Simulation summary

Ca2FePdH6 (Fm-3m), temperature: 600, doping: 21 by a constant relaxation time in r2SCAN with spin-orbit coupling => Seebeck coefficient at 600 K and an electron concentration of 10²¹ cm⁻³ in the constant relaxation time approximation -114 μV/K, thermoelectric power for 10²¹ holes/cm³ at 600 K assuming a constant relaxation time 185 μV/K
pyrite-type MgTe$_{2}$, temperature: 600, bands: hse06, doping: 21 by Boltzmann transport at a constant relaxation time (r2SCAN's bands fitted to HSE06's, with spin-orbit coupling) => Seebeck coefficient at 600 K and an electron concentration of 10²¹ cm⁻³ in the constant relaxation time approximation -113 μV/K, electron conductivity effective mass at n = 10²¹ cm⁻³ and 600 K 1.47 mₑ, complexity factor N$_{v}$*K* for n-type doping of 10²¹ carriers/cm³ at 600 K 1.7, n-type PF_max (600 K, τ = 10 fs) 30.0 μW/(cm K²), (S²σ)_max for electron doping along the highest-PF axis (CRTA, τ = 10 fs, T = 600 K) 30.0 μW/(cm K²), best-to-worst-axis S²σ ratio at 600 K, at the electron concentration that maximises the best-axis S²σ 1.0
As2S3 (P63cm), temperature: 600, bands: hse06, doping: 21 by Boltzmann transport at a constant relaxation time (r2SCAN's bands fitted to HSE06's, with spin-orbit coupling) => Seebeck coefficient at 600 K and an electron concentration of 10²¹ cm⁻³ in the constant relaxation time approximation -146 μV/K, electron conductivity effective mass at n = 10²¹ cm⁻³ and 600 K 1.27 mₑ, complexity factor N$_{v}$*K* for n-type doping of 10²¹ carriers/cm³ at 600 K 3.5, n-type PF_max (600 K, τ = 10 fs) 47.8 μW/(cm K²), (S²σ)_max for electron doping along the highest-PF axis (CRTA, τ = 10 fs, T = 600 K) 50.3 μW/(cm K²), best-to-worst-axis S²σ ratio at 600 K, at the electron concentration that maximises the best-axis S²σ 1.2
α-GeTe (R3m) by Boltzmann transport at a constant relaxation time (r2SCAN's bands fitted to HSE06's, with spin-orbit coupling) => Seebeck coefficient at 600 K and an electron concentration of 10²¹ cm⁻³ in the constant relaxation time approximation -124 μV/K, hole conductivity effective mass at p = 10²¹ cm⁻³ and 600 K 0.24 mₑ, thermoelectric power for 10²¹ holes/cm³ at 600 K assuming a constant relaxation time 67 μV/K, best-to-worst-axis S²σ ratio at 600 K, at the electron concentration that maximises the best-axis S²σ 1.2, p-type power factor anisotropy at 600 K (best-axis peak over worst-axis value at the same doping) 2.2, complexity factor N$_{v}$*K* for n-type doping of 10²¹ carriers/cm³ at 600 K 29.6